Relaxed structures from a DFT study of interstitial H in amorphous In-Ga-Mg oxide (In:Ga:Mg = 1:1:1)

They can include metastable forms and reference structures, such as a clean host or a free molecule. Learned potentials proposed many of the starting structures, and made any amorphous part.

A periodic cell (Ga22HIn22Mg22O88, charge +1), relaxed in HSE06:
155
Lattice="12.3275 0 0 0 12.3275 0 0 0 12.3275" pbc="T T T"
O 11.187 3.643 0.142
In 1.017 3.329 0.372
Mg 3.166 9.154 0.522
Mg 7.701 1.529 0.585
In 11.253 5.811 0.627
O 5.95 2.721 0.739
O 6.605 10.025 0.728
In 4.182 3.944 0.822
O 4.443 7.718 0.922
Mg 2.178 12.318 0.879
Mg 2.354 6.536 1.006
In 6.495 7.903 0.967
O 4.083 0.078 1.086
O 8.623 7.849 1.065
O 11.129 0.973 1.177
O 0.883 5.253 1.298
Ga 10.233 8.805 1.276
O 7.123 5.367 1.402
O 11.561 10.199 1.486
O 2.559 3.066 1.825
In 9.992 11.739 1.76
O 11.382 7.5 1.908
Mg 10.396 3.234 1.996
O 7.943 0.109 2.132
O 8.548 2.568 2.066
Ga 7.316 10.755 2.247
O 2.8 9.722 2.449
In 6.8 3.674 2.515
O 10.039 5.155 2.471
O 12.294 3.056 2.623
Mg 8.403 6.377 2.563
O 9.069 9.975 2.683
Mg 4.231 11.374 2.701
O 4.801 4.263 2.839
O 1.363 12.16 2.751
Mg 0.759 10.246 2.895
O 2.77 6.46 2.993
O 6.513 7.402 2.994
In 12.17 1.169 3.268
In 1.383 4.524 3.263
Mg 3.695 2.523 3.357
O 5.945 10.481 3.4
Mg 4.786 6.205 3.465
Ga 2.721 8.249 3.606
Ga 11.791 7.227 3.68
O 10.29 0.281 3.857
O 4.009 0.627 3.942
In 8.427 1.442 3.94
O 0.866 8.399 3.997
Ga 5.946 8.774 4.056
Ga 9.989 9.722 4.288
O 6.906 2.912 4.426
O 10.033 2.978 4.435
Ga 10.107 4.852 4.365
O 12.065 5.547 4.388
O 11.685 10.445 4.41
O 8.365 5.664 4.511
O 10.178 7.902 4.459
O 4.296 8.171 4.568
O 2.575 3.467 4.661
Mg 2.162 12.278 4.696
O 0.331 0.7 5.325
O 2.074 10.365 5.282
O 7.302 0.313 5.404
O 5.262 5.825 5.403
O 7.019 8.611 5.566
In 5.118 0.429 5.69
Ga 0.472 9.582 5.714
O 9.319 10.632 5.71
Ga 11.045 12.01 5.669
In 6.937 4.435 5.887
In 8.655 7.252 5.918
In 3.658 4.601 6.002
Mg 7.2 10.654 6.008
O 5.203 10.716 6.217
O 10.339 5.089 6.373
Mg 5.297 7.644 6.414
O 3.007 0.393 6.468
In 10.459 2.812 6.47
Mg 0.083 5.126 6.485
O 2.021 5.645 6.507
O 10.07 0.788 6.927
O 0.093 3.189 6.913
O 5.207 3.633 6.932
O 0.552 8.17 6.851
In 3.329 10.46 6.922
O 11.767 10.693 6.986
Mg 7.773 1.285 7.104
In 1.442 1.653 7.082
O 8.406 3.214 7.12
O 7.557 6 7.24
O 3.542 8.093 7.36
O 9.803 8.289 7.44
Ga 1.886 7.119 7.534
Ga 9.642 10.131 7.518
O 5.759 0.988 7.597
O 7.824 10.489 7.854
Ga 4.78 2.435 8.243
In 9.161 5.006 8.246
Mg 11.548 7.833 8.242
O 12.232 6.012 8.263
O 2.974 2.74 8.4
O 5.97 8.078 8.446
H 9.076 7.625 8.735
O 2.399 10.428 8.722
Mg 9.97 0.58 8.949
O 0.824 0.656 8.858
In 0.344 10.915 8.983
O 8.103 1.161 9.064
Ga 4.102 7.672 9.099
Ga 6.908 9.509 9.082
O 10.267 10.943 9.101
Mg 6.679 6.308 9.169
O 2.258 6.855 9.377
O 8.857 6.955 9.423
Mg 6.164 0.325 9.476
O 10.571 4.045 9.487
O 4.724 5.968 9.628
O 7.565 4.555 9.699
Ga 12.237 4.913 9.716
O 0.089 8.889 9.726
Ga 7.491 2.707 9.839
O 5.708 2.357 9.863
O 5.928 10.753 10.046
In 2.172 1.724 10.119
O 3.896 0.368 10.211
Mg 3.141 4.674 10.264
In 3.61 10.682 10.393
O 10.73 1.407 10.537
O 1.213 3.805 10.457
Ga 1.037 7.539 10.607
O 8.144 9.386 10.551
O 4.045 8.653 10.671
Ga 10.071 10.356 10.865
Ga 10.236 3.084 11.025
O 12.21 6.189 11.056
O 11.837 11.21 11.126
Ga 8.858 7.614 11.29
O 3.48 2.863 11.432
O 6.823 6.907 11.373
O 8.431 2.887 11.504
Mg 4.705 6.87 11.471
O 6.759 0.385 11.574
Ga 7.257 10.908 11.562
O 10.441 8.732 11.705
Ga 11.759 0.597 11.792
In 7.736 4.939 11.841
O 9.525 5.915 11.787
In 4.842 1.257 11.907
O 1.148 1.271 12.01
O 2.222 10.698 12.026
O 3.439 5.503 12.065
Mg 0.406 9.764 12.107
O 9.096 11.311 12.124
O 1.543 8.078 12.311

A periodic cell (Ga22HIn22Mg22O88, charge -1), relaxed in r2SCAN:
155
Lattice="12.3275 0 0 0 12.3275 0 0 0 12.3275" pbc="T T T"
O 11.248 3.553 0.203
In 1.183 3.325 0.301
Mg 3.171 9.112 0.478
Mg 7.621 1.538 0.653
In 4.325 4.046 0.711
O 6.588 10.021 0.734
Mg 2.092 12.21 0.847
In 11.253 5.632 0.857
In 6.625 7.87 0.871
Mg 2.336 6.542 1.018
O 4.461 7.65 0.952
O 3.999 12.185 1.018
O 5.797 2.397 1.134
O 11.118 0.949 1.239
O 0.915 5.211 1.285
O 8.703 7.83 1.321
Ga 10.254 8.719 1.281
O 7.276 5.452 1.508
O 11.514 10.147 1.517
O 2.659 3.137 1.816
In 9.954 11.711 1.823
O 11.517 7.458 1.867
O 8.549 2.578 2.096
Mg 10.415 3.142 2.075
O 7.884 0.134 2.158
Ga 7.272 10.764 2.266
O 2.756 9.678 2.422
In 6.832 3.746 2.538
O 10.049 5.111 2.562
O 12.325 3.061 2.706
Mg 8.447 6.471 2.717
Mg 4.166 11.324 2.712
O 1.348 12.103 2.746
O 4.837 4.397 2.784
O 8.977 10.059 2.799
Mg 0.716 10.199 2.913
O 2.744 6.457 3.014
O 6.494 7.466 2.978
In 12.185 1.149 3.269
Mg 3.869 2.548 3.264
In 1.482 4.486 3.257
Mg 4.812 6.29 3.379
O 5.892 10.54 3.432
Ga 2.682 8.244 3.629
Ga 11.792 7.212 3.678
O 10.28 0.328 3.88
O 3.984 0.618 3.916
In 8.371 1.45 3.955
O 0.839 8.399 4.021
Ga 5.909 8.813 4.027
O 10.08 7.84 4.263
Ga 9.933 9.684 4.347
Ga 10.12 4.847 4.435
O 12.108 5.537 4.384
O 11.636 10.418 4.415
O 6.826 2.932 4.452
O 10.002 2.976 4.471
O 2.694 3.41 4.649
O 8.355 5.654 4.591
O 4.259 8.221 4.586
Mg 2.153 12.289 4.689
O 0.326 0.704 5.33
O 2.049 10.367 5.265
O 7.252 0.355 5.436
O 5.301 5.893 5.369
O 6.97 8.671 5.554
In 5.07 0.467 5.707
Ga 0.431 9.604 5.747
O 9.297 10.771 5.683
Ga 10.998 12.028 5.666
In 6.95 4.482 5.916
In 3.711 4.648 5.95
In 8.59 7.314 5.931
Mg 7.158 10.701 5.964
O 5.167 10.745 6.237
Mg 0.141 5.109 6.406
O 10.398 5.091 6.375
O 2.056 5.689 6.416
Mg 5.26 7.702 6.412
O 2.988 0.39 6.478
In 10.454 2.817 6.512
O 0.496 8.165 6.847
O 0.109 3.203 6.92
In 3.289 10.429 6.932
O 10.038 0.811 6.97
O 5.231 3.751 7.013
O 9.933 8.472 6.995
O 11.805 10.78 6.973
Mg 7.737 1.333 7.135
In 1.432 1.65 7.077
O 8.396 3.262 7.114
O 7.543 6.09 7.304
O 3.478 8.115 7.373
Ga 1.8 7.088 7.55
Ga 9.582 10.187 7.489
O 5.718 1.058 7.62
O 7.768 10.526 7.805
Mg 11.352 7.723 8.141
In 9.207 5.091 8.239
O 0.036 5.979 8.191
Ga 4.776 2.524 8.283
O 2.96 2.798 8.428
O 5.927 8.122 8.449
O 2.344 10.445 8.736
O 0.774 0.675 8.862
Mg 9.926 0.611 8.996
In 0.274 10.901 9.001
O 8.06 1.228 9.095
O 9.753 6.954 9.132
Ga 4.064 7.691 9.107
Ga 6.869 9.574 9.078
O 10.249 10.958 9.074
Mg 6.564 6.312 9.178
O 2.233 6.808 9.386
Mg 6.09 0.383 9.523
O 10.581 4.001 9.495
O 4.648 5.952 9.544
Ga 12.228 4.878 9.633
O 7.63 4.649 9.653
O 0.032 8.825 9.659
O 5.681 2.435 9.912
Ga 7.472 2.8 9.88
O 5.792 10.777 10
In 2.153 1.689 10.108
O 3.886 0.396 10.22
Mg 3.075 4.723 10.165
O 1.191 3.846 10.426
In 3.589 10.687 10.393
O 8.127 9.657 10.475
O 10.641 1.435 10.606
Ga 1.05 7.56 10.575
O 3.949 8.622 10.707
Ga 10.24 7.084 10.834
Ga 9.933 10.32 10.844
O 12.02 6.276 10.97
Ga 10.177 3.144 11.105
O 11.755 11.204 11.127
O 6.653 6.951 11.271
O 3.366 2.814 11.501
Mg 4.657 6.792 11.487
O 6.716 0.395 11.577
O 8.357 2.954 11.562
Ga 7.241 10.936 11.579
O 10.582 8.719 11.692
Ga 11.69 0.594 11.82
In 7.597 5.114 11.829
H 5.746 4.513 11.853
O 9.6 5.73 11.866
O 1.108 1.226 12.009
In 4.766 1.214 12.012
O 3.241 5.516 11.98
O 2.124 10.633 11.969
Mg 0.304 9.718 12.095
O 9.103 11.299 12.204
O 1.491 8.044 12.296

A periodic cell (Ga22HIn22Mg22O88, charge -1), relaxed in HSE06:
155
Lattice="12.3275 0 0 0 12.3275 0 0 0 12.3275" pbc="T T T"
O 11.238 3.542 0.211
In 1.174 3.318 0.29
Mg 3.166 9.11 0.482
Mg 7.62 1.541 0.651
In 4.325 4.042 0.708
O 6.611 10.034 0.731
In 11.236 5.612 0.874
O 4.483 7.685 0.941
In 6.632 7.894 0.871
Mg 2.09 12.212 0.85
Mg 2.303 6.534 1.009
O 3.988 12.208 1.039
O 5.797 2.393 1.129
O 11.14 0.904 1.233
O 0.897 5.193 1.278
Ga 10.268 8.694 1.268
O 8.697 7.851 1.358
O 7.293 5.427 1.515
O 11.504 10.129 1.52
O 2.645 3.14 1.797
In 9.943 11.704 1.813
O 11.513 7.435 1.871
O 8.552 2.569 2.096
Mg 10.409 3.146 2.103
O 7.885 0.139 2.152
Ga 7.266 10.777 2.273
O 2.748 9.68 2.42
In 6.829 3.73 2.527
O 10.048 5.107 2.578
O 12.314 3.04 2.722
Mg 8.438 6.463 2.72
Mg 4.15 11.332 2.719
O 1.346 12.101 2.749
O 4.84 4.386 2.767
O 8.965 10.089 2.82
Mg 0.713 10.199 2.919
O 2.743 6.461 2.988
O 6.48 7.462 2.966
Mg 3.842 2.549 3.247
In 1.46 4.475 3.24
In 12.177 1.129 3.267
Mg 4.812 6.281 3.355
O 5.875 10.528 3.416
Ga 2.681 8.238 3.61
Ga 11.789 7.219 3.688
O 10.278 0.329 3.879
O 3.981 0.629 3.927
In 8.377 1.454 3.953
O 0.843 8.399 4.014
Ga 5.898 8.806 4.019
O 10.098 7.864 4.285
Ga 9.937 9.703 4.343
O 6.867 2.962 4.447
O 12.109 5.54 4.384
O 11.642 10.422 4.424
O 9.995 2.982 4.476
Ga 10.123 4.852 4.451
O 2.696 3.447 4.615
O 8.376 5.684 4.612
O 4.25 8.22 4.577
Mg 2.144 12.284 4.696
O 0.323 0.698 5.326
O 2.049 10.366 5.277
O 7.244 0.367 5.429
O 5.304 5.896 5.355
O 6.959 8.674 5.544
In 5.059 0.457 5.708
O 9.31 10.771 5.697
Ga 11.003 12.027 5.676
Ga 0.434 9.605 5.752
In 6.955 4.493 5.914
In 3.715 4.663 5.914
In 8.576 7.334 5.939
Mg 7.151 10.708 5.969
O 5.157 10.751 6.241
Mg 0.156 5.081 6.413
O 10.414 5.061 6.388
O 2.067 5.674 6.431
Mg 5.247 7.703 6.402
O 2.977 0.388 6.473
In 10.455 2.811 6.504
O 0.5 8.156 6.839
O 0.111 3.173 6.911
In 3.285 10.433 6.931
O 10.054 0.818 6.974
O 5.215 3.758 6.985
O 9.915 8.466 7.017
O 11.821 10.779 6.979
Mg 7.717 1.354 7.13
In 1.421 1.623 7.096
O 8.399 3.27 7.112
O 7.553 6.085 7.302
O 3.481 8.111 7.376
Ga 1.802 7.08 7.548
Ga 9.57 10.182 7.497
O 5.705 1.066 7.605
O 7.76 10.513 7.8
Mg 11.357 7.708 8.126
In 9.21 5.082 8.239
O 0.053 5.968 8.19
Ga 4.771 2.537 8.262
O 2.955 2.759 8.423
O 5.93 8.116 8.457
O 2.354 10.457 8.733
O 0.799 0.66 8.882
Mg 9.905 0.607 8.993
In 0.279 10.896 8.997
O 8.049 1.242 9.086
O 9.777 6.926 9.129
Ga 4.066 7.687 9.107
Ga 6.856 9.581 9.08
O 10.243 10.96 9.072
Mg 6.562 6.306 9.182
O 2.235 6.818 9.385
Mg 6.072 0.398 9.521
O 10.587 4.009 9.515
Ga 12.234 4.881 9.64
O 4.648 5.955 9.56
O 0.032 8.825 9.644
O 7.64 4.657 9.661
O 5.678 2.447 9.884
Ga 7.463 2.809 9.884
O 5.785 10.79 9.992
In 2.177 1.685 10.114
Mg 3.083 4.733 10.198
O 3.888 0.388 10.251
O 1.203 3.857 10.438
In 3.588 10.683 10.391
O 8.12 9.677 10.468
O 10.64 1.423 10.601
Ga 1.047 7.569 10.564
O 3.952 8.63 10.695
Ga 10.261 7.073 10.825
Ga 9.935 10.318 10.839
O 12.03 6.278 10.966
Ga 10.179 3.127 11.106
O 11.764 11.192 11.119
O 6.661 6.951 11.292
O 3.382 2.813 11.5
Mg 4.665 6.806 11.497
O 6.711 0.404 11.574
O 8.359 2.96 11.555
Ga 7.25 10.951 11.577
O 10.57 8.713 11.683
Ga 11.696 0.582 11.809
In 7.607 5.125 11.837
H 5.755 4.506 11.856
O 9.602 5.758 11.888
O 1.11 1.23 12
In 4.765 1.206 12.028
O 3.257 5.524 12
O 2.136 10.635 11.975
Mg 0.314 9.727 12.105
O 9.111 11.307 12.192
O 1.489 8.049 12.285

A periodic cell (Ga22HIn22Mg22O88, charge -1), relaxed in r2SCAN:
155
Lattice="12.3275 0 0 0 12.3275 0 0 0 12.3275" pbc="T T T"
O 11.226 3.589 0.191
In 1.076 3.252 0.418
Mg 3.129 9.182 0.502
Mg 7.667 1.549 0.593
O 6.564 10.014 0.727
O 5.889 2.638 0.844
In 4.176 3.934 0.887
In 11.301 5.664 0.851
In 6.541 7.875 0.937
Mg 2.116 12.263 0.877
Mg 2.407 6.588 1.033
O 4.365 7.73 0.971
O 4.039 12.241 1.017
O 11.081 0.965 1.2
O 0.972 5.227 1.261
Ga 10.198 8.718 1.298
O 7.195 5.355 1.422
O 8.637 7.836 1.37
O 11.474 10.155 1.529
In 9.932 11.722 1.803
O 2.587 3.014 1.92
O 11.494 7.481 1.867
Mg 10.371 3.167 2.043
O 7.844 0.146 2.134
O 8.536 2.554 2.088
Ga 7.251 10.773 2.25
O 2.736 9.728 2.441
In 6.807 3.695 2.531
O 10.038 5.117 2.528
O 12.3 3.082 2.597
Mg 8.391 6.39 2.659
Mg 4.169 11.348 2.724
O 1.285 12.13 2.735
O 8.957 10.081 2.801
O 4.792 4.278 2.902
Mg 0.682 10.228 2.916
O 2.727 6.468 3.031
O 6.419 7.346 3.001
In 12.146 1.195 3.273
In 1.41 4.556 3.279
O 5.879 10.492 3.414
Mg 3.686 2.549 3.532
Mg 4.73 6.2 3.515
Ga 2.673 8.276 3.628
Ga 11.764 7.262 3.683
O 10.265 0.316 3.862
O 3.891 0.585 3.918
In 8.396 1.434 3.964
O 0.826 8.425 3.994
Ga 5.896 8.764 4
O 10.075 7.893 4.268
O 10.075 2.983 4.444
Ga 10.127 4.862 4.42
O 12.083 5.579 4.376
Ga 9.914 9.734 4.358
O 11.625 10.439 4.44
O 6.968 2.979 4.46
O 8.368 5.671 4.558
O 4.247 8.194 4.591
O 2.417 3.474 4.742
Mg 2.112 12.262 4.687
O 0.291 0.736 5.317
O 2.058 10.344 5.255
O 7.223 0.403 5.449
O 5.239 5.799 5.433
O 6.924 8.675 5.543
H 4.584 2.636 5.623
O 9.279 10.803 5.714
Ga 11.002 12.027 5.69
In 4.991 0.661 5.753
Ga 0.438 9.608 5.754
In 6.969 4.489 5.907
In 8.581 7.347 5.88
Mg 7.071 10.747 5.96
In 3.74 4.42 6.124
O 5.126 10.904 6.256
Mg 0.198 5.098 6.405
O 10.422 5.094 6.362
Mg 5.183 7.681 6.387
O 2.905 0.376 6.504
In 10.461 2.843 6.507
O 2.144 5.644 6.482
O 0.501 8.127 6.797
In 3.273 10.486 6.943
O 10.046 0.833 6.962
O 0.099 3.216 7.002
O 9.927 8.482 6.971
O 11.868 10.807 6.978
Mg 7.746 1.374 7.131
In 1.399 1.657 7.069
O 8.423 3.283 7.136
O 7.601 6.081 7.239
O 3.461 8.151 7.382
O 5.44 4.208 7.545
Ga 1.821 7.081 7.542
Ga 9.486 10.158 7.505
O 5.746 1.208 7.673
O 7.679 10.431 7.8
Mg 11.366 7.727 8.092
In 9.232 5.136 8.238
O 0.057 5.984 8.181
Ga 4.871 2.669 8.401
O 3.034 2.883 8.441
O 5.89 7.984 8.431
Mg 6.249 5.817 8.743
O 2.328 10.447 8.755
O 0.775 0.702 8.882
Mg 9.944 0.608 8.971
In 0.271 10.914 9
O 8.079 1.216 9.095
O 9.803 6.974 9.114
Ga 4.05 7.692 9.119
Ga 6.825 9.442 9.09
O 10.203 10.953 9.05
O 2.218 6.868 9.395
Mg 6.102 0.36 9.498
O 10.597 4.043 9.496
Ga 12.267 4.894 9.627
O 12.309 8.836 9.633
O 7.613 4.643 9.664
O 4.549 5.941 9.663
Ga 7.519 2.777 9.901
O 5.792 10.739 9.983
In 2.154 1.731 10.102
O 5.725 2.452 10.05
O 3.891 0.415 10.19
Mg 3.079 4.672 10.28
In 3.578 10.708 10.398
O 1.189 3.848 10.473
O 8.11 9.596 10.469
O 10.662 1.433 10.578
Ga 1.04 7.622 10.563
O 3.949 8.653 10.706
Ga 10.316 7.135 10.798
Ga 9.911 10.308 10.823
O 12.061 6.295 10.968
Ga 10.225 3.138 11.068
O 11.737 11.196 11.103
O 6.564 6.871 11.442
O 3.368 2.827 11.526
Mg 4.625 6.866 11.506
O 6.734 0.369 11.562
O 8.414 2.996 11.557
Ga 7.22 10.897 11.553
O 10.58 8.742 11.715
Ga 11.689 0.576 11.804
In 7.721 5.196 11.771
O 9.658 5.835 11.882
O 1.1 1.225 12.006
In 4.801 1.234 11.957
O 2.106 10.684 11.987
O 3.404 5.465 12.104
Mg 0.278 9.745 12.135
O 9.081 11.283 12.183
O 1.489 8.07 12.294

A periodic cell (Ga22HIn22Mg22O88, charge -1), relaxed in HSE06:
155
Lattice="12.3275 0 0 0 12.3275 0 0 0 12.3275" pbc="T T T"
O 11.213 3.582 0.202
In 1.055 3.244 0.422
Mg 3.12 9.179 0.51
Mg 7.663 1.554 0.592
O 6.584 10.021 0.723
O 5.88 2.629 0.846
In 4.166 3.918 0.885
In 11.291 5.651 0.87
In 6.54 7.893 0.939
Mg 2.116 12.262 0.877
Mg 2.396 6.579 1.022
O 4.371 7.75 0.96
O 4.031 12.255 1.034
O 11.098 0.925 1.192
O 0.959 5.215 1.261
Ga 10.209 8.698 1.284
O 7.227 5.33 1.424
O 8.632 7.857 1.403
O 11.462 10.14 1.531
In 9.919 11.716 1.792
O 2.572 3.014 1.904
O 11.488 7.464 1.875
O 7.843 0.15 2.127
O 8.535 2.547 2.089
Mg 10.363 3.174 2.073
Ga 7.243 10.783 2.255
O 2.728 9.726 2.442
In 6.802 3.683 2.518
O 10.042 5.118 2.543
O 12.293 3.061 2.606
Mg 8.388 6.383 2.658
Mg 4.152 11.354 2.731
O 1.284 12.126 2.734
O 8.943 10.112 2.822
O 4.794 4.271 2.881
Mg 0.68 10.228 2.921
O 2.726 6.469 3.012
O 6.403 7.345 2.986
In 12.14 1.173 3.266
In 1.391 4.553 3.269
O 5.862 10.481 3.395
Mg 3.67 2.553 3.518
Mg 4.729 6.192 3.495
Ga 2.67 8.267 3.613
Ga 11.76 7.272 3.694
O 10.261 0.322 3.858
O 3.884 0.593 3.925
In 8.398 1.44 3.961
O 0.829 8.427 3.993
Ga 5.885 8.758 3.993
O 10.09 7.92 4.294
O 6.989 3.005 4.449
O 10.063 2.993 4.448
Ga 10.13 4.871 4.436
O 12.082 5.584 4.377
Ga 9.918 9.756 4.354
O 11.632 10.446 4.448
O 8.388 5.701 4.573
O 4.239 8.191 4.584
O 2.435 3.516 4.711
Mg 2.104 12.262 4.692
O 0.29 0.736 5.31
O 2.059 10.349 5.266
O 7.222 0.417 5.442
O 5.247 5.8 5.415
O 6.914 8.678 5.533
H 4.578 2.643 5.619
O 9.296 10.806 5.73
Ga 11.012 12.028 5.701
In 4.98 0.665 5.752
Ga 0.442 9.611 5.759
In 6.978 4.498 5.9
In 8.568 7.367 5.889
Mg 7.058 10.76 5.966
In 3.747 4.442 6.091
O 5.116 10.921 6.254
Mg 0.211 5.075 6.417
O 10.435 5.07 6.375
Mg 5.173 7.679 6.378
O 2.895 0.381 6.501
In 10.462 2.838 6.497
O 2.151 5.635 6.496
O 0.503 8.124 6.793
In 3.272 10.496 6.939
O 10.066 0.841 6.967
O 0.101 3.189 6.985
O 9.906 8.475 6.999
O 11.891 10.813 6.984
Mg 7.728 1.393 7.128
In 1.387 1.632 7.092
O 8.426 3.289 7.129
O 7.609 6.072 7.235
O 3.467 8.148 7.381
O 5.425 4.211 7.526
Ga 1.824 7.08 7.538
Ga 9.472 10.154 7.513
O 5.735 1.212 7.665
O 7.668 10.421 7.792
Mg 11.369 7.712 8.082
In 9.235 5.125 8.237
O 0.072 5.971 8.185
Ga 4.862 2.674 8.387
O 5.892 7.981 8.432
O 3.029 2.851 8.454
Mg 6.245 5.806 8.734
O 2.341 10.461 8.748
O 0.799 0.689 8.902
Mg 9.928 0.606 8.969
In 0.28 10.907 8.996
O 10.196 10.954 9.046
O 8.072 1.231 9.086
O 9.824 6.944 9.114
Ga 4.054 7.684 9.115
Ga 6.812 9.449 9.089
O 2.222 6.885 9.387
Mg 6.088 0.372 9.498
O 10.602 4.051 9.518
Ga 12.274 4.895 9.64
O 12.312 8.836 9.625
O 7.616 4.648 9.671
O 4.552 5.938 9.669
Ga 7.511 2.783 9.906
O 5.723 2.452 10.03
O 5.789 10.748 9.979
In 2.173 1.724 10.115
O 3.891 0.401 10.22
Mg 3.095 4.657 10.307
In 3.578 10.7 10.395
O 1.197 3.853 10.491
O 8.104 9.611 10.457
O 10.661 1.424 10.574
Ga 1.043 7.626 10.553
O 3.957 8.657 10.69
Ga 10.34 7.127 10.791
Ga 9.912 10.306 10.816
O 12.073 6.298 10.968
Ga 10.226 3.125 11.072
O 11.746 11.187 11.091
O 3.391 2.818 11.522
Mg 4.628 6.872 11.51
O 6.565 6.867 11.474
Ga 7.227 10.904 11.55
O 6.733 0.374 11.56
O 8.415 3.002 11.552
O 10.572 8.738 11.704
Ga 11.694 0.564 11.792
In 7.739 5.213 11.773
O 9.666 5.863 11.901
O 1.1 1.228 12.004
In 4.804 1.22 11.969
O 2.116 10.682 11.989
O 3.421 5.461 12.117
Mg 0.283 9.749 12.139
O 9.087 11.285 12.171
O 1.489 8.072 12.285
